DFT results

Q: What does HSE give for vacancy-assisted diffusion of substitutional Si on Ga sites in wurtzite GaN [P63mc, No. 186] (path: the lowest for long-range travel within one plane, charge -2) (remark: not checked against measurements)?
A: The migration energy ΔEm is 3.64 eV.

Task: estimate the r²SCAN result for the asymmetric 61.9° grain boundary (1 -5 5)/(-7 -1 1) (Σ17) in fluorite CoSi2 (remark: may depend on the cell's size).
Answer: interfacial excess volume per unit area 0.18 Å, min. Si-Si interatomic distance, d_min 2.29 Å, minimum Si–Co separation 2.17 Å and min. Co-Co interatomic distance, d_min 2.54 Å

Task: estimate the r²SCAN+rVV10 on r²SCAN geometries result for an additional magnesium atom in an amorphous Si-rich SiN:H matrix with 13 atomic percent hydrogen (charge 0, mean over cells' lowest sites) (remark: not checked against measurements; the glass is a bond-switching model).
Answer: solution energy with bulk magnesium as the reference state -0.34 eV and solution energy relative to an isolated Mg atom -2.15 eV

Task: estimate the B3LYP-D4/C-PCM result for the aqueous cleavage of the Si-Si bond of Si(OH)3-SiH3 (a cluster model of silicon) by F⁻ (1 further explicit water, etchant at 1 mol/L, associative path) (remark: this method missed its lab check; with so few waters the separated reactants lie too high, so the etchant seems too reactive).
Answer: increase in Gibbs energy at 25 °C across the pair of points setting the barrier in ωB97M-V 33.7 kJ mol⁻¹